{"formula": "gaseous SnF3I", "case": "name: trifluoroiodotin", "xc": "ωB97M-V//ωB97X-D3(BJ)", "ΔE for cation relaxation from the neutral equilibrium structure [eV]": -0.50, "ΔE_relax (anion, neutral geometry → anion geometry) [eV]": -1.17}
{"formula": "gaseous CF3CH=CF2", "case": "name: 1,1,3,3,3-pentafluoropropene", "xc": "ωB97M-V//ωB97X-D3(BJ)", "ΔE for cation relaxation from the neutral equilibrium structure [eV]": -0.52}
{"formula": "gaseous BCl(NH2)2", "case": "name: diaminochloroborane", "xc": "ωB97M-V//ωB97X-D3(BJ)", "ΔE for cation relaxation from the neutral equilibrium structure [eV]": -0.15}
{"formula": "gaseous ZrCl3(OSiH3)", "case": "name: trichloro(siloxo)zirconium", "xc": "ωB97M-V//ωB97X-D3(BJ)", "ΔE for cation relaxation from the neutral equilibrium structure [eV]": -0.77, "ΔE_relax (anion, neutral geometry → anion geometry) [eV]": -0.75}
{"formula": "gaseous Hf(MeCp)Me", "case": "name: methyl(methylcyclopentadienyl)hafnium", "xc": "ωB97M-V//ωB97X-D3(BJ)", "remark": "spin-contaminated", "ΔE for cation relaxation from the neutral equilibrium structure [eV]": -0.37, "ΔE_relax (anion, neutral geometry → anion geometry) [eV]": -0.01}
{"formula": "gaseous [GaH3]2", "case": "name: gallium trihydride dimer", "xc": "ωB97M-V//ωB97X-D3(BJ)", "change in cation energy upon optimization from the neutral structure to loosely bound fragments [eV]": -2.09}
{"formula": "gaseous AlF3(OMe2)", "case": "name: (dimethyl ether)trifluoroaluminium", "xc": "ωB97M-V//ωB97X-D3(BJ)", "change in cation energy upon optimization from the neutral structure to loosely bound fragments [eV]": -1.33}
{"formula": "gaseous BiF2", "case": "name: bismuth difluoride", "xc": "ωB97M-V//ωB97X-D3(BJ)", "ΔE for cation relaxation from the neutral equilibrium structure [eV]": -0.13}
{"formula": "gaseous SiH3(StBu)", "case": "name: (tert-butanethiolato)silane", "xc": "ωB97M-V//ωB97X-D3(BJ)", "ΔE for cation relaxation from the neutral equilibrium structure [eV]": -0.25}
{"formula": "gaseous Ni(CO)3(py)", "case": "name: tricarbonyl(pyridine)nickel", "xc": "ωB97M-V//ωB97X-D3(BJ)", "ΔE for cation relaxation from the neutral equilibrium structure [eV]": -0.64}
{"formula": "gaseous NiCl2(NH3)", "case": "name: amminedichloronickel", "xc": "ωB97M-V//ωB97X-D3(BJ)", "remark": "a ground state's spin is unsure; spin-contaminated", "ΔE for cation relaxation from the neutral equilibrium structure [eV]": -0.37}
{"formula": "gaseous Ta(NH2)", "case": "name: amidotantalum", "xc": "ωB97M-V//ωB97X-D3(BJ)", "remark": "a ground state's spin is unsure; not a one-electron transition, so may not be a spectrum's first strong band", "ΔE for cation relaxation from the neutral equilibrium structure [eV]": -0.05}
{"formula": "gaseous SiF4", "case": "name: silicon tetrafluoride", "xc": "ωB97M-V//ωB97X-D3(BJ)", "ΔE for cation relaxation from the neutral equilibrium structure [eV]": -0.66}
{"formula": "gaseous SnCl2(py)", "case": "name: dichloro(pyridine)tin", "xc": "ωB97M-V//ωB97X-D3(BJ)", "ΔE for cation relaxation from the neutral equilibrium structure [eV]": -0.58, "ΔE_relax (anion, neutral geometry → anion geometry) [eV]": -0.40}
{"formula": "gaseous ZnH(OiPr)", "case": "name: hydrido(isopropoxo)zinc", "xc": "ωB97M-V//ωB97X-D3(BJ)", "ΔE for cation relaxation from the neutral equilibrium structure [eV]": -0.37}
{"formula": "gaseous CF2Cl", "case": "name: chlorodifluoromethyl radical", "xc": "ωB97M-V//ωB97X-D3(BJ)", "ΔE for cation relaxation from the neutral equilibrium structure [eV]": -1.58, "ΔE_relax (anion, neutral geometry → anion geometry) [eV]": -1.39}
{"formula": "gaseous As(NH2)3", "case": "name: triaminoarsine", "xc": "ωB97M-V//ωB97X-D3(BJ)", "ΔE for cation relaxation from the neutral equilibrium structure [eV]": -0.75}
{"formula": "gaseous P(OEt)2", "case": "name: diethoxophosphorus", "xc": "ωB97M-V//ωB97X-D3(BJ)", "ΔE for cation relaxation from the neutral equilibrium structure [eV]": -1.14, "ΔE_relax (anion, neutral geometry → anion geometry) [eV]": -0.31}
{"formula": "gaseous In(EtCp)Me", "case": "name: (ethylcyclopentadienyl)(methyl)indium", "xc": "ωB97M-V//ωB97X-D3(BJ)", "ΔE for cation relaxation from the neutral equilibrium structure [eV]": -0.88, "energy of the rearranged anion minimum relative to the vertically formed anion [eV]": -0.64}
{"formula": "gaseous InCl2(OSiMe3)", "case": "name: dichloro(trimethylsiloxo)indium", "xc": "ωB97M-V//ωB97X-D3(BJ)", "ΔE for cation relaxation from the neutral equilibrium structure [eV]": -1.00, "ΔE_relax (anion, neutral geometry → anion geometry) [eV]": -1.43}
{"formula": "gaseous BeCl2", "case": "name: beryllium dichloride", "xc": "ωB97M-V//ωB97X-D3(BJ)", "ΔE for cation relaxation from the neutral equilibrium structure [eV]": 0.00}
{"formula": "gaseous AlMe2(NMe3)", "case": "name: dimethyl(trimethylamine)aluminium", "xc": "ωB97M-V//ωB97X-D3(BJ)", "ΔE for cation relaxation from the neutral equilibrium structure [eV]": -1.01}
{"formula": "gaseous GeCl(NH2)", "case": "name: amidochlorogermanium", "xc": "ωB97M-V//ωB97X-D3(BJ)", "ΔE for cation relaxation from the neutral equilibrium structure [eV]": -0.44, "ΔE_relax (anion, neutral geometry → anion geometry) [eV]": -0.43}
{"formula": "gaseous Ir(N2)", "case": "name: (dinitrogen)iridium", "xc": "ωB97M-V//ωB97X-D3(BJ)", "ΔE for cation relaxation from the neutral equilibrium structure [eV]": -0.11}